Calculated properties

At the DFT (r2SCAN) level, O13 Si2 W3 (R3̄) (remark: without LO-TO splitting) shows a highest Γ-point phonon frequency of 1218 1/cm.
According to hybrid DFT (HSE06), ordered Cd₀.₅Zn₀.₅SiP₂ (I4̄) has a BTE-calculated a-axis lattice thermal conductivity κL at room temperature at the HSE06 level of 16.40 W/(m K), a lattice thermal conductivity κb at room temperature from HSE06 BTE calculations of 16.40 W/(m K), a κL,c (300 K, BTE, HSE06) of 15.57 W/(m K), a phonon MFP at 50% of cumulative κL at room temperature from the HSE06 Boltzmann transport equation of 449.2 nm, a directionally averaged lattice thermal conductivity κL of the isotopically pure crystal at room temperature from the HSE06 phonon BTE of 16.68 W/(m K) and a 4-phonon scattering normalised by total scattering for heat-transporting modes at room temperature (phonon Boltzmann equation, HSE06 hybrid DFT) of 6.8 %.
According to DFT (r2SCAN), Be1 Ni3 Zn2 (P4/mmm) (spin-orbit: if heavy) has a 300 K resistivity of 8-nm-wide square nanowires from r2SCAN, corrected for spin-orbit interaction where applicable of 12.9 uOhm cm.
According to DFT (r2SCAN), Ag1 Au1 Cu1 Te6 Y3 (Cm) has a κph,a (300 K, r2SCAN BTE) of 0.69 W/(m K), a lattice thermal conductivity along the b axis at room temperature (BTE, r2SCAN) of 1.02 W/(m K), a r2SCAN BTE lattice thermal conductivity along c at room temperature of 0.68 W/(m K), a phonon mean free path at 50% cumulative lattice thermal conductivity at room temperature (BTE, r2SCAN) of 59.3 nm, an average lattice thermal conductivity κL at room temperature without isotope scattering (Boltzmann transport equation, r2SCAN) of 0.84 W/(m K) and a 4ph scattering rate Γ_4ph normalised by the total rate for heat-carrying modes at room temperature (BTE with r2SCAN force constants) of 9.8 %.
According to Boltzmann equation in PET-MAD, on a structure that the potential relaxed and DFT didn't, Ga4 Ge4 Ru4 Si1 (Cmce) (temperature: 300) has a proportion of lattice thermal conductivity due to interband phonon tunnelling at room temperature (Boltzmann transport, machine-learned interatomic potential) of 11.21 %, a 4-phonon scattering normalised by total scattering for heat-transporting modes at room temperature (phonon Boltzmann equation, MLFF) of 4.8 %, a Λ50 at room temperature (phonon BTE, MLIP) of 28.4 nm, a MLIP lattice thermal conductivity in the a direction at room temperature from the phonon BTE of 3.59 W/(m K), a BTE-calculated LTC along the b axis at room temperature using a machine-learning force field (MLFF) of 4.34 W/(m K) and a c-axis lattice thermal conductivity at room temperature from the Boltzmann transport equation with a machine-learned potential of 4.01 W/(m K).
According to DFT-PBEsol, Mg2Rh2B (I4/mmm) has a net magnetic moment μ of 0.00 μ_B/atom.
According to Boltzmann equation in r²SCAN, Gd1 H2 O2 Y1 (P4/nmm) (remark: without scattering by spins) has a lattice thermal conductivity anisotropy ratio κ_max/κ_min at room temperature (BTE, r2SCAN) of 1.21, a lattice thermal conductivity along the least conductive direction at room temperature (r2SCAN) of 12.3 W/(m K) and an average lattice thermal conductivity at room temperature from the Boltzmann transport equation with r2SCAN of 13.94 W/(m K).
According to DFT (r2SCAN), Ge10 La8 O13 Si8 (P3̄m1) has an electronic dielectric constant of 8.33, a lowest zone-centre optical mode frequency of 21 1/cm and a max. Gamma-point phonon frequency (incl. LO/TO splitting) of 927 1/cm.
According to DFT (r2SCAN), yttrium dititanate (P1̄) has a net magnetic moment μ of 0.00 μ_B/atom.
According to DFT (r2SCAN), Na₃Sc₂V₃O₁₂ garnet has a V/N of 12.4 Å³/atom.
At the hybrid DFT (HSE06) level, Na12Li4In4GeTe12 (I23) shows a computed lowest direct bandgap of 1.92 eV and a ρ of 4.00 g/cm^3.
According to hybrid DFT (HSE06), Ir1 Si1 Ta1 (F4̄3m) has an E_form of -0.93 eV atom⁻¹.
According to DFT (r2SCAN), CaO2 (P-6m2) has a net magnetic moment μ of 0.00 μ_B/atom.
According to r²SCAN+U, diiron trioxide (Cmc2₁) has a ρ of 3.33 g/cm^3 and a formation energy with respect to competing phases of 145 meV atom⁻¹. Experimentally, Fe2O3 (rhombohedral, R-3c) has a density of 5.2749 g/cm³ (300 K).
At the DFT (r2SCAN) level, the (311) facet of Hf2 N3 Nb3 O9 Ti1 (P2₁) shows a γ_surf of 1.34 J m⁻².
At the DFT (r2SCAN) level, Al2 Ga1 S5 Tl1 (Pna2₁) shows a shear modulus G of 19 GPa and a Young's modulus E of 47 GPa.
According to a search for other structures (r²SCAN, from learned potentials' guesses), CoRuSiP (Pmn21) has an energy of the lowest-lying other polymorph found by crystal structure prediction with respect to the given structure of -19 meV atom⁻¹.
At the r²SCAN+rVV10 level, As1 In5 Se9 (P6₃cm) shows an E_form of -0.59 eV atom⁻¹.
At the hybrid DFT (HSE06) level, Nb1 O5 Sb1 (P1̄) shows a computed lowest direct bandgap of 4.37 eV, a computed SOC-corrected band gap of 4.23 eV, a ρ of 5.90 g/cm^3 and a formation energy with respect to competing phases of -20 meV atom⁻¹.
According to DFT (r2SCAN), Ni6 Zn1 (R3̄) has a maximum magnetic moment on an individual atom of 0.66 Bohr magnetons, a saturation magnetisation μ_0M_s of 0.54 T, a magnitude of the spin polarisation of the Fermi-level density of states of 68 % and an energy gain of the FM state over the most stable alternative spin configuration of 43 meV per magnetic atom.
According to hybrid DFT (HSE06), As1 Ru1 Sb1 (P2₁/c) has a computed lowest direct bandgap of 1.11 eV.
According to HSE06, intrinsic part, bands filled at 300 K, C1 Cd1 Ta2 (P6₃/mmc) has a spin Hall conductivity (HSE06) of -1057 ħ/e S/cm and a HSE06 spin Hall conductivity with spin polarization parallel to the spin current of 47 ħ/e S/cm.
At the DFT (r2SCAN) level, Mg2HgZnTe4 (I-4) shows a high-frequency dielectric constant ε∞ (r2SCAN) of 6.89.
At the r²SCANh level, calcium bichromate (P2₁) shows a V/N of 18.9 Å³/atom.
According to derived from displacements and Berry phases for the dielectric response (r²SCAN+U+rVV10), güggenite (Cu₂MgO₃) has a lowest polar phonon frequency of 99 1/cm.
According to r²SCAN+rVV10, TlAg3In2S6 (C222) has a V/N of 24.6 Å³/atom.
At the r²SCAN+U+rVV10 level, Co2 K2 O5 (Cmce) shows a B0 of 43 GPa.
According to DFT (r2SCAN), S4 Sn1 Sr3 (Pm3̄m) has a shear modulus G of 32 GPa and a Young's modulus E of 81 GPa.
At the r²SCAN+U level, chromium(III) vanadate (Imma) shows a frequency of the lowest-lying optical mode of 131 1/cm.
According to r²SCAN+U, Cu3 O6 Tl1 Y2 (C2/m) has a shear modulus G of 28 GPa and a Young's modulus E of 78 GPa.
According to r²SCAN, without spin-orbit coupling, over all directions, Al1 Ge1 H4 N1 O4 (I4̄) has a me* of 0.48 m0.
According to r²SCAN+D4, ordered W₀.₅Mo₀.₅S₂ (Pmma) has a net magnetic moment μ of 0.00 μ_B/atom.